rev-vdW-DF2 gives the bond-breaking step that turns adsorbed AlClF₂ into adsorbed AlClF plus fluorine adatom on Al/Ir-terminated IrAl(110) (remark: this method puts whole depositions too far uphill) a reaction energy (each species adsorbed separately) of 0.66 eV.
RPBE//r2SCAN+rVV10 gives the reaction F* + H* → HF(g) (recombinative desorption) at neighbouring atoms of two dimers in one row (Ge-F and Ge-H) on otherwise clean Si(001)-(2×1) surface (2.36 nm² supercell) (remark: not checked against measurements; a state with two lone dangling bonds may have a lower, spin-polarized form) a reaction energy (to the separated products) of 0.79 eV, a reaction energy (to the adsorbed products, before desorption) of 0.74 eV and a desorption energy of the gaseous product of 0.05 eV.
RPBE//r2SCAN+rVV10 predicts that the etch step *OH + *OH → *O + H2O(g) (H2O forming from OH and a neighbouring OH; once the site has reacted with 2 HF) on bare anatase TiO2(101) (1.16 nm² cell) (remark: not checked against measurements; other bonds change too; the initial surface may have a lower form) has a reaction energy (to the separated products, at the best site found) of 0.36 eV.
optB88-vdW//rev-vdW-DF2 predicts that the reaction CH3CH2OH* → CH2CH2OH* + H* on Cu(111) (remark: not checked against measurements) has a reaction energy (each species adsorbed separately) of 0.84 eV.
ωB97M-V//r2SCAN+rVV10 gives the etch step *HfBr2 + HBr(g) → *HfBr2-Br + H (on 1 O) (HBr splitting its H-Br bond; once the site has reacted with 2 HBr) on amorphous HfO₂ with an unpassivated surface (1.19 nm² supercell) (remark: not checked against measurements; one patch of a glass that a learned potential made; other bonds change too; the product isn't quite the equation's) a reaction energy (from the separated reactants to the product) of -1.82 eV.
optB88-vdW//rev-vdW-DF2 predicts that the reaction TaH2(Cp)* → TaH2* + (Cp)* on N-terminated ε-TaN(10-11) (remark: this method puts whole depositions too far uphill) has a reaction energy (each species adsorbed separately) of 1.08 eV.
optB88-vdW//rev-vdW-DF2 gives the reaction SiHN(C(CH3)(NCH3))(CH3)* → SiN(C(CH3)(NCH3))(CH3)* + H* on Ru(0001) (remark: not checked against measurements) a reaction energy (each species adsorbed separately) of -0.08 eV.
RPBE//rev-vdW-DF2 predicts that N₂O* dissociation to NO* + N* at the (111) surface of rhodium (remark: not checked against measurements) has a reaction energy (each species adsorbed separately) of -1.74 eV.
optB88-vdW//r2SCAN+rVV10 predicts that the reaction N-H* + Hf(MeCp)2Me2 → N-Hf(MeCp)2Me* + CH4 (Hf(MeCp)2Me2 = dimethylbis(methylcyclopentadienyl)hafnium) at a full inhibitor layer of acetic acid (bound by AcOH + NH2* → C2H3O2* + NH3; 4.3 per nm²) on amorphous Si3N4 with 4.3 NH2 and 4.3 NH per nm² (1.16 nm² cell) (remark: not checked against measurements; a spectator ligand has slipped on or left its metal; its edge-sharing tetrahedra may be unusually reactive; one patch of a glass that a learned potential made; the slab has a lower form) has a reaction energy (from the separated reactants to the adsorbed products) of 0.03 eV and a reaction energy (from the separated reactants to the separated products) of -0.19 eV.
RPBE//rev-vdW-DF2 predicts that splitting of MoO(CH₂CHCH₂)* into co-products MoO* and CH₂CHCH₂* on the (321) face of molybdenum (remark: this method puts whole depositions too far uphill) has a reaction energy (each species adsorbed separately) of -0.53 eV.
RPBE//rev-vdW-DF2 predicts that the reaction BCl2* → BCl* + Cl* on Ni(111) (remark: not checked against measurements) has a reaction energy (each species adsorbed separately) of -0.94 eV.
optB88-vdW//r2SCAN+rVV10 predicts that the reaction HfCp(OMe)3 → Hf(C5H5)(OMe)2* + OMe* (HfCp(OMe)3 = (cyclopentadienyl)trimethoxohafnium) at a full inhibitor layer of (dimethylamino)trimethylsilane (bound by SiMe3(NMe2) → SiC5H14N* + ½ H2; 2.0 per nm²) on bare (110) face of tungsten (surface cell area 1.48 nm²) (remark: not checked against measurements; a product has no bond to the surface, and might desorb; the inhibitors move aside, over an unknown barrier) has a reaction energy (from the separated reactants to the adsorbed products) of 0.51 eV.
r2SCAN+rVV10//rev-vdW-DF2 gives the reaction Al(iPr-amd)Cl* → Al(iPr-amd)* + Cl* on Al/Co-terminated CoAl(110) (iPr-amd: N,N'-diisopropylacetamidinate) (remark: this method puts whole depositions too far uphill; the program warned about an electronic state; the slab's lower magnetic state isn't used) a reaction energy (each species adsorbed separately) of -0.20 eV.
r2SCAN+rVV10 predicts that the reaction [C2H6N]* + HfCl4 → Cl* + [C2H6N]HfCl3 at a full inhibitor layer of (dimethylamino)trimethylsilane (bound by SiMe3(NMe2) → SiC3H9* + C2H6N*; 1.3 per nm²) on clean C54-TiSi₂(001) (surface cell area 1.57 nm²) (remark: not checked against measurements; the slab has a lower form) has a reaction energy (from the separated reactants to the separated products) of -0.50 eV.
RPBE//rev-vdW-DF2 predicts that the reaction CHCC* → CH* + C2* on Al/Rh-terminated RhAl(110) (remark: not checked against measurements) has a reaction energy (each species adsorbed separately) of 0.30 eV.
RPBE//rev-vdW-DF2 gives NbF₅* → NbF₄* + F* on the Si-terminated NbSi₂(101̄2) surface (remark: this method puts whole depositions too far uphill) a reaction energy (each species adsorbed separately) of -1.14 eV.